First-principles data

formula & space group & system & experiment & functional & remark & result \\
\hline
Li2AgAl3Te6 & P31m & - & - & DFT (PBEsol) & - & bulk modulus 44 GPa \\
Nb3VSe10 & P1 & - & - & PET-OMat-S (machine-learned potential) & - & bulk modulus 47 GPa \\
BeSe₂Te₃Zn₄ & #8 & at 2 GPa & - & DFT (PBEsol) & - & lowest optical phonon at the zone centre (negative if imaginary) 44.46 cm⁻¹ \\
BCuTi & #63 & - & - & hybrid DFT (HSE06) & - & density of states within about 0.2 eV of the Fermi level 0.261 states/eV per atom; shear modulus (Hill average) 139.0 GPa; Young's modulus (Hill average) 334.3 GPa; Poisson's ratio (Hill average) 0.203; longitudinal speed of sound in a polycrystal 7.723 km/s; transverse speed of sound in a polycrystal 4.716 km/s \\
AuAgZnIn & F-43m & - & - & DFT (PBEsol) & without LO-TO splitting & top optical phonon 139 cm-1 \\
Ag₃C₆LiNa₂ & #155 & - & - & DFT (PBEsol) & - & bulk modulus 33 GPa \\
AsB₂P & #115 & at 8 GPa & - & DFT (PBEsol) & doubtful & mean electronic relative permittivity 9.635; long-wavelength refractive index (mean over directions) 3.104 \\
CuIn₄Ni & #123 & on the lattice of NiAuIn4 & - & OFR2 & - & density of states within about 0.2 eV of the Fermi level 0.384 states/eV per atom \\
CdCu₂GeS₂Te₂ & #42 & - & - & HISS & - & calculated band gap 1.3 eV \\
C₃Ta₂V₄ & #156 & - & - & SevenNet-0 (machine-learned potential) & - & lowest optical phonon at the zone centre (negative if imaginary) 47.45 cm⁻¹ \\
3R-copper indium oxide & - & -0.75% uniaxial strain along [11-20] & - & MACE-MPA-0 (machine-learned potential) & - & lowest optical phonon at the zone centre (negative if imaginary) 111.9 cm⁻¹ \\
Ga₂MgN₄Si & #121 & - & - & r2SCANh & - & calculated smallest direct gap 4.271 eV \\
cadmium diarsenide & #98 & +1.6% uniaxial strain along [001] & - & DFT (PBEsol) & without LO-TO splitting & top optical phonon 251 cm-1 \\
CsNa2Bi & Pmmn & -1.5% uniaxial strain along [010] & - & rVV10 & - & calculated band gap 0.0 eV \\
CuLuO₂ & #166 & - & - & LDA+U & - & calculated band gap 2.6 eV \\
Al₃Ir₅ & #65 & on the lattice of Pt5Al3 & - & DFT (r2SCAN) & - & mean distance to the nearest neighbour 2.645 Å; mean distance from the Ir site to its first shell of neighbours 2.767 Å \\
CdCl₆KSb & #149 & -3% biaxial strain in the (0001) plane & - & DFT (r2SCAN) & - & calculated smallest direct gap 3.792 eV \\
BiInSb₂Te₆ & #160 & - & - & r2SCAN+D3(BJ) & without LO-TO splitting & top optical phonon 169 cm-1 \\
C₅HfSi₂Ta₂ & #156 & - & - & PET-MAD-S 1.6 (machine-learned potential) & - & volume 13 Å³/atom \\
In2Ga2AsSbP2 & Pm & at 1 GPa & - & r2SCAN+SOC & - & calculated smallest direct gap 0.340 eV \\
BaLaO₆RuSr & #146 & - & - & DFT (PBEsol) & not the ground state; doubtful: the gap is so narrow that the bands may be inverted & hole mass (harmonic mean over directions) 2.966 m_e \\
Ag₂SrTe₂ & #164 & - & - & DFT (LDA) & - & lowest optical phonon at the zone centre (negative if imaginary) 30.63 cm⁻¹ \\
nitrosyl fluoride & #19 & at 4.5 GPa & - & r2SCAN+D3(BJ) & - & volume 11 Å³/atom \\
delafossite CuAlO2 & R-3m & - & density = 5.104 g/cm³ (rhombohedral, X-ray), a = 2.852, c = 16.83 Å (delafossite, powder X-ray diffraction) & DFT (r2SCAN) & - & density 5.140 g/cm³; mean distance to the nearest neighbour 1.872 Å; lattice constant a 2.845 Å; lattice constant c 16.94 Å; mean distance from the Cu site to its 2 nearest neighbours 1.861 Å \\
Zr3PdPt2Zn3In3 & Imm2 & at 20 GPa & - & PET-OMAD-S (machine-learned potential) & - & lowest optical phonon at the zone centre (negative if imaginary) 19.90 cm⁻¹ \\
AsGa₃P₃Sb & #160 & - & - & HISS & - & density of states within about 0.2 eV of the Fermi level 0.212 states/eV per atom \\
Ag₂As₂Cs₃K & #6 & - & - & hybrid DFT (HSE06) & - & energy of formation -0.4 eV/atom \\
Pb5CdSe3Te3 & P3m1 & - & - & PBEsol0 & - & lowest optical phonon at the zone centre (negative if imaginary) 27.72 cm⁻¹ \\
Cl₄RbSTa & #5 & - & - & DFT (PBEsol) & - & calculated smallest direct gap 2.451 eV \\
Fe2Ni2Al & R-3m & - & - & DFT (PBEsol) & - & volume 11 Å³/atom \\
AlIn₂Zr & #139 & - & - & hybrid DFT (HSE06) & - & calculated band gap 0.0 eV \\
Na2YAsO4 & P2/m & - & - & DFT (r2SCAN) & - & lowest optical phonon at the zone centre (negative if imaginary) -312.7 cm⁻¹; mean electronic relative permittivity 4.512; long-wavelength refractive index (mean over directions) 2.124 \\